First-principles data

GaN(10-10) with each topmost Ga capped by one NH₂ and each topmost N by one H, etch step *NH + HCl(g) → Cl (on 1 Ga) + *NH-H (HCl splitting its H-Cl bond), simulation cell of 0.99 nm² by RPBE//r2SCAN+rVV10 (remark: not checked against measurements; a barrierless path may exist; a higher saddle may lie on the way; the saddle covers only a later part of the step; the saddle covers only part of the step) → reverse barrier height 0.20 eV
Mo(110) with 0.9 F/nm² on the terrace, etch step *MoF2 + *F → MoF3(g) (the Mo is an adatom, and takes F from the terrace), surface area of 1.12 nm² per cell by r2SCAN+rVV10 (remark: not checked against measurements; a structure isn't fully relaxed) → E_TS − E_products(ads) 0.06 eV
regular Al-O bond near the a-Al₂O₃/a-InGaZn₄O₇ interface, 0.9 Å into the amorphous Al2O3 from interface 1, total charge 0, reaction: Al-O + H2 → Al-H + H-O by RPBE (remark: one path at one site in one model; not checked against measurements) → reverse reaction barrier 0.52 eV
a Si dangling bond (backed by three Si) near the interface of SiO2 on Si(001), 0.7 Å into the Si from interface 2, total charge +1, reaction: Si-H + H on an anion → bare Si + H2 by DFT-HSE06 (remark: one path at one site in one model; an end point may not be fully relaxed; this method missed its lab check) → reverse reaction barrier 0.31 eV